Task: estimate the TASK result for N replacing O near the interface of an amorphous HfO2 layer on amorphous InGaZn4O7 (layer: amorphous InGaZn4O7, distance from interface 2: 6.5 Å, bonded atoms: 1 Ga + 1 In + 2 Zn) (remark: one site in one model; a metastable level in HSE06; includes a wider rearrangement of the stack; not converged with the cell's size; an unsure charge correction; the same calculation in HSE06 missed its lab check).
Answer: transition level above valence band of amorphous InGaZn4O7 (+5/+4) 1.16 eV

Task: estimate the DFT-r2SCAN result for interstitial C near the interface of amorphous Al2O3 on amorphous InGaZn4O7 (2.0 Å into the amorphous Al2O3 from interface 2, bonded to 1 Al + 2 O at charge +2, bonded to 2 Al + 1 O at charge 0) (remark: one site in one model; one charge is only metastable; not converged with the cell's size; the same calculation in HSE06 missed its lab check).
Answer: transition level above valence band of amorphous InGaZn4O7 (+1/0) 1.80 eV